Calculated properties

amorphous Ga-Zn oxide (Ga:Zn = 1:5), Zn atom (bonded to 4 O at 1.84 to 2.46 Å), defect-free, quenched sample 4 | HSE06 on r2SCAN geometries (remark: such values missed their lab check; a learned potential made the glass) | quadrupole coupling C_Q of ⁶⁷Zn: 48.0 MHz
amorphous InZnO_x (In/Zn = 1/5), Zn atom (bonded to 4 O; 2.12 Å from the defect) at an O vacancy (charge +2; the missing O was bonded to 4 Zn; nearest metals Zn at 1.9 Å, Zn at 1.9 Å, Zn at 2.1 Å, Zn at 2.3 Å and Zn at 3.4 Å) | HSE06 on r2SCAN geometries (remark: such values missed their lab check; a learned potential made the glass; includes a lasting rearrangement of the glass) | quadrupole coupling C_Q of ⁶⁷Zn: -17.7 MHz